Computed values

BaHg<sub>2</sub> [Imma] by DFT-HSE06 (remark: doubtful: it includes the strain energy of another functional's geometry) => enthalpy of formation -0.54 eV per atom
Zr2VSSe5 [P3m1] by DFT (LDA) (remark: doubtful: it includes the strain energy of another functional's geometry) => enthalpy of formation -1.17 eV per atom
Cs<sub>2</sub>PdSe<sub>2</sub> [Immm] by WC => enthalpy of formation -1.04 eV per atom
Fe2CoGe [F-43m] by RPA@PBEsol (remark: doubtful: it includes the strain energy of another functional's geometry) => enthalpy of formation -0.14 eV per atom
Li<sub>4</sub>Pb<sub>2</sub>S<sub>5</sub>O [Cm] by SevenNet-0 (machine-learned potential) => enthalpy of formation -0.75 eV per atom
Ba<sub>3</sub>SSe<sub>2</sub> [P-3m1] by DFT-HSE06 => enthalpy of formation -2.30 eV per atom
TiNiGe [P-6m2] by DFT-HSE06 => enthalpy of formation -0.63 eV per atom
Fe<sub>3</sub>Pd<sub>4</sub> [C2/m] by PET-OMat-S (machine-learned potential) => enthalpy of formation -0.06 eV per atom
Sn<sub>2</sub>Pb<sub>9</sub>Si<sub>5</sub> [R3m] by DFT-r2SCAN => enthalpy of formation 0.38 eV per atom
NiRuAl<sub>3</sub> [Cmcm] by DFT-PBEsol => enthalpy of formation -0.55 eV per atom
Ba<sub>2</sub>IrPtS<sub>6</sub> [Fm-3m] by DFT (LDA) (remark: doubtful: it includes the strain energy of another functional's geometry) => enthalpy of formation -0.85 eV per atom
CoRu<sub>2</sub>Cu [P4/mmm] by DFT-r2SCAN => enthalpy of formation 0.30 eV per atom
CsMg<sub>3</sub>CdAs<sub>3</sub> [Pmm2] by MACE-MPA-0 (machine-learned potential) => enthalpy of formation -0.56 eV per atom
Mn5Co6Ga [Cmmm] by DFT-r2SCAN => enthalpy of formation -0.18 eV per atom
TaS<sub>3</sub> (tantalum trisulphide) [Cmcm] by r2SCAN+D3(BJ) => enthalpy of formation -1.01 eV per atom
TaZrC<sub>2</sub> [C2/m] by LAK (remark: doubtful: it includes the strain energy of another functional's geometry) => enthalpy of formation -0.84 eV per atom